ωB97X-D3(BJ) gives the gas-phase ZrF$_4$ + SiHCl$_3$ silylation product complex before separation into Zr(SiCl$_3$)F$_3$ and HF (in the singlet electronic state) a H-F distance (bond that the reaction forms) of 0.98 Å and a H-F Mayer bond order (bond that the reaction forms) of 0.79.